{"compound": "monoclinic C10H7ClN2O2", "space_group": "P2_1", "method": "r2SCAN + spin-orbit coupling", "valence spin splitting [meV]": 0.00, "conduction spin splitting [meV]": 0.00}
{"compound": "monoclinic C10H17N3O5S", "space_group": "P2_1", "method": "r2SCAN + spin-orbit coupling", "valence spin splitting [meV]": 0.00, "conduction spin splitting [meV]": 0.00}
{"compound": "orthorhombic CuLaO3", "space_group": "Ama2", "method": "r2SCAN + spin-orbit coupling", "valence spin splitting [meV]": 16, "conduction spin splitting [meV]": 15}
{"compound": "hexagonal MgCaSi", "space_group": "P-62m", "method": "r2SCAN + spin-orbit coupling", "valence spin splitting [meV]": 0.00, "conduction spin splitting [meV]": 0.00}
{"compound": "triclinic C7H15NO10Zn", "space_group": "P-1", "method": "r2SCAN + spin-orbit coupling", "valence spin splitting [meV]": 0.00, "valence spin splitting coefficient α [eV Å]": 0.00, "conduction spin splitting [meV]": 0.00, "conduction spin splitting coefficient α [eV Å]": 0.00}
{"compound": "triclinic C14H11CrNO2", "space_group": "P-1", "method": "r2SCAN + spin-orbit coupling", "valence spin splitting [meV]": 0.00, "valence spin splitting coefficient α [eV Å]": 0.00, "conduction spin splitting [meV]": 0.00, "conduction spin splitting coefficient α [eV Å]": 0.00}
{"compound": "cubic BiLiCs2F6", "space_group": "Fm-3m", "method": "r2SCAN + spin-orbit coupling", "valence spin splitting [meV]": 0.00, "valence spin splitting coefficient α [eV Å]": 0.00, "conduction split off energy [eV]": 1.71, "conduction spin splitting [meV]": 0.00, "conduction spin splitting coefficient α [eV Å]": 0.00}
{"compound": "triclinic Hg2MgCl6", "space_group": "P-1", "method": "r2SCAN + spin-orbit coupling", "valence spin splitting [meV]": 0.00, "valence spin splitting coefficient α [eV Å]": 0.00, "conduction spin splitting [meV]": 0.00, "conduction spin splitting coefficient α [eV Å]": 0.00}
{"compound": "monoclinic C14H18Ag2Br4N2", "space_group": "P2_1/c", "method": "r2SCAN + spin-orbit coupling", "valence spin splitting [meV]": 0.00, "valence spin splitting coefficient α [eV Å]": 0.00, "conduction spin splitting [meV]": 0.00, "conduction spin splitting coefficient α [eV Å]": 0.00}
{"compound": "Ca5Al2As6", "space_group": "Pbam", "method": "r2SCAN + spin-orbit coupling", "valence spin splitting [meV]": 0.00, "valence spin splitting coefficient α [eV Å]": 0.00, "conduction spin splitting [meV]": 0.00, "conduction spin splitting coefficient α [eV Å]": 0.00}
{"compound": "triclinic C20H26N4O6", "space_group": "P-1", "method": "r2SCAN + spin-orbit coupling", "valence spin splitting [meV]": 0.00, "valence spin splitting coefficient α [eV Å]": 0.00, "conduction spin splitting [meV]": 0.00, "conduction spin splitting coefficient α [eV Å]": 0.00}
{"compound": "K3PS4", "space_group": "Pnma", "method": "r2SCAN + spin-orbit coupling", "valence spin splitting [meV]": 0.00, "valence spin splitting coefficient α [eV Å]": 0.00, "conduction spin splitting [meV]": 0.00, "conduction spin splitting coefficient α [eV Å]": 0.00}
{"compound": "monoclinic CdBiO2Br", "space_group": "P2_1/m", "method": "r2SCAN + spin-orbit coupling", "valence spin splitting [meV]": 0.00, "valence spin splitting coefficient α [eV Å]": 0.00, "conduction spin splitting [meV]": 0.00, "conduction spin splitting coefficient α [eV Å]": 0.00}
{"compound": "triclinic InRbAs2O7", "space_group": "P-1", "method": "r2SCAN + spin-orbit coupling", "valence spin splitting [meV]": 0.00, "valence spin splitting coefficient α [eV Å]": 0.00, "conduction spin splitting [meV]": 0.00, "conduction spin splitting coefficient α [eV Å]": 0.00}
{"compound": "MgCl2·H2O", "space_group": "Pnma", "method": "r2SCAN + spin-orbit coupling", "valence spin splitting [meV]": 0.00, "valence spin splitting coefficient α [eV Å]": 0.00, "conduction spin splitting [meV]": 0.00, "conduction spin splitting coefficient α [eV Å]": 0.00}
{"compound": "RbHTe", "space_group": "Amm2", "method": "r2SCAN + spin-orbit coupling", "valence spin splitting [meV]": 0.00, "conduction spin splitting [meV]": 1}
{"compound": "rhombohedral SnIn2PbCl6", "space_group": "R3", "method": "r2SCAN + spin-orbit coupling", "valence spin splitting [meV]": 0.00, "conduction spin splitting [meV]": 210}
{"compound": "orthorhombic Ag2GeBr4", "space_group": "Fdd2", "method": "r2SCAN + spin-orbit coupling", "valence spin splitting [meV]": 0.00, "conduction spin splitting [meV]": 13}
{"compound": "orthorhombic PbZnKRb", "space_group": "Amm2", "method": "r2SCAN + spin-orbit coupling", "valence spin splitting [meV]": 19, "conduction spin splitting [meV]": 80, "conduction spin splitting coefficient α [eV Å]": 1.1}
{"compound": "trigonal Rb3HCl2", "space_group": "P-3m1", "method": "r2SCAN + spin-orbit coupling", "valence spin splitting [meV]": 0.00, "valence spin splitting coefficient α [eV Å]": 0.00, "conduction spin splitting [meV]": 0.00, "conduction spin splitting coefficient α [eV Å]": 0.00}
{"compound": "orthorhombic AlGaCa2O5", "space_group": "Ima2", "method": "r2SCAN + spin-orbit coupling", "valence spin splitting [meV]": 0.00, "conduction spin splitting [meV]": 0.00}
{"compound": "monoclinic Hg3SbI3", "space_group": "Pm", "method": "r2SCAN + spin-orbit coupling", "valence spin splitting [meV]": 9, "valence spin splitting coefficient α [eV Å]": 0.92, "conduction spin splitting [meV]": 25, "conduction spin splitting coefficient α [eV Å]": 0.89}
{"compound": "monoclinic C12H8O4", "space_group": "C2/c", "method": "r2SCAN + spin-orbit coupling", "valence spin splitting [meV]": 0.00, "valence spin splitting coefficient α [eV Å]": 0.00, "conduction spin splitting [meV]": 0.00, "conduction spin splitting coefficient α [eV Å]": 0.00}
{"compound": "rhombohedral In4CaSrO8", "space_group": "R3m", "method": "r2SCAN + spin-orbit coupling", "valence spin splitting [meV]": 12, "valence spin splitting coefficient α [eV Å]": 0.09, "conduction spin splitting [meV]": 0.00}